First-principles data

Compound, Space group, Theory, Hole effective mass (harmonic mean over directions) [m_e], G_VRH [GPa], Hill-averaged Young's modulus [GPa], c11 [GPa], c12 [GPa]
ZnSiN2, #122, BEEF-vdW, 1.213, 119.3, 296.8, 300.4, 127.2